First-principles data

Ca3Ag3AsP2 (space group P3) / r2SCAN+D3(BJ)-ATM / total energy minus that of the P-62m configuration in which 67% of pairs are unlike 1.809 meV atom⁻¹